Calculations on a (100)-oriented surface of BaAl4 [I4/mmm] (6.8 Å thick film) with PBE yield a density of states N(E) averaged over approximately EF ± 0.2 eV of 0.637 states/eV per atom.
Calculations on PdRu3 [Pm-3m] with PBE yield a density of states N(E) averaged over approximately EF ± 0.2 eV of 1.168 states/eV per atom and an average electron speed at the Fermi level of 5.164 10⁵ m/s.
Calculations on a (11-20)-oriented surface of CaMg [R-3m] (3.7 Å thick film) with AM05 yield a density of states N(E) averaged over approximately EF ± 0.2 eV of 0.961 states/eV per atom.
Calculations on a (010)-oriented surface of HfZrTiN3 [Imm2] (4.4 Å thick film) with PBEsol yield a density of states N(E) averaged over approximately EF ± 0.2 eV of 0.472 states/eV per atom.